First-principles data

[r²SCAN+rVV10] a vacancy of Al paired with O in place of N at the 180° domain wall on (10-10) in wurtzite AlN, the zigzag inversion boundary IDB*, charge -2, defect at (0.333, 0.667, 0) and (0.333, 0.667, -0.5) of the non-polar parent's cell, one defect per 93 Å² of wall: distance from O to its nearest bonded neighbor at the lowest-energy domain-wall site = 1.82 Å, Bader atomic charge of O in the minimum-energy configuration at the domain wall = -1.77 e, distance from O to its nearest bonded neighbour in the preferred domain = 1.81 Å, Bader atomic charge of O in the domain where it is most stable = -1.76 e